Computed values

With r2SCAN+U, we obtain for PbGaPuO<sub>5</sub> in C2/c an electric field gradient V<sub>zz</sub> at Pb of 29.2 ×10²¹ V/m², an EFG asymmetry (Pb) of 0.32, an electric field gradient V<sub>zz</sub> at Ga of 2.54 ×10²¹ V/m², an EFG asymmetry (Ga) of 0.42, a magnitude of C<sub>Q</sub>(Ga) of 10.5 MHz and a highest nuclear quadrupole resonance frequency of gallium of 5.40 MHz.
Calculations on Mg<sub>5</sub>Al(OH)<sub>13</sub>·4H<sub>2</sub>O in P1 with r2SCAN+rVV10 yield an electric field gradient V<sub>zz</sub> at Al of -2.25 ×10²¹ V/m², an EFG asymmetry (Al) of 0.80, a magnitude of C<sub>Q</sub>(Al) of 7.98 MHz and a highest nuclear quadrupole resonance frequency of aluminum of 2.18 MHz.
Calculations on CsRbK<sub>2</sub>OI<sub>2</sub> in I4mm with r2SCAN+rVV10 yield an electric field gradient V<sub>zz</sub> at Cs of -11.2 ×10²¹ V/m², an EFG asymmetry (Cs) of 0.00, a magnitude of C<sub>Q</sub>(Cs) of 0.927 MHz, a highest nuclear quadrupole resonance frequency of cesium of 0.199 MHz, an electric field gradient V<sub>zz</sub> at Rb of -7.93 ×10²¹ V/m² and an EFG asymmetry (Rb) of 0.00.
Calculations on TiTa<sub>3</sub>Mn<sub>4</sub> in P4/mmm with r2SCAN meta-GGA yield an electric field gradient V<sub>zz</sub> at Ti of -0.61 ×10²¹ V/m², an EFG asymmetry (Ti) of 0.00, a magnitude of C<sub>Q</sub>(Ti) of 3.67 MHz and a highest nuclear quadrupole resonance frequency of titanium of 0.787 MHz.
Calculations on KGaH3BP2O10 in C2/c with r2SCAN meta-GGA yield an electric field gradient V<sub>zz</sub> at P of 3.11 ×10²¹ V/m² and an EFG asymmetry (P) of 0.37.
With r2SCAN meta-GGA, we obtain for Na<sub>2</sub>ZnSi<sub>3</sub>O<sub>8</sub> in P2<sub>1</sub> an electric field gradient V<sub>zz</sub> at Zn of 4.68 ×10²¹ V/m², an EFG asymmetry (Zn) of 0.31, a magnitude of C<sub>Q</sub>(Zn) of 13.8 MHz and a highest nuclear quadrupole resonance frequency of zinc of 4.07 MHz.
Calculations on CrCu<sub>4</sub>Sn in F-43m with r2SCAN meta-GGA yield an electric field gradient V<sub>zz</sub> at Cr of 0.00 ×10²¹ V/m², an electric field gradient V<sub>zz</sub> at Cu of -5.59 ×10²¹ V/m², an EFG asymmetry (Cu) of 0.00, a magnitude of C<sub>Q</sub>(Cu) of 29.7 MHz, a highest nuclear quadrupole resonance frequency of copper of 14.9 MHz and an electric field gradient V<sub>zz</sub> at Sn of 0.00 ×10²¹ V/m².
With r2SCAN meta-GGA, we obtain for ordered Hf<sub>0.5</sub>Zr<sub>0.5</sub>O<sub>2</sub> in P-1 an electric field gradient V<sub>zz</sub> at Hf of 12.4 ×10²¹ V/m², an EFG asymmetry (Hf) of 0.15, a magnitude of C<sub>Q</sub>(Hf) of 1014 MHz, a highest nuclear quadrupole resonance frequency of hafnium of 217 MHz, an electric field gradient V<sub>zz</sub> at Zr of 5.62 ×10²¹ V/m² and an EFG asymmetry (Zr) of 0.06.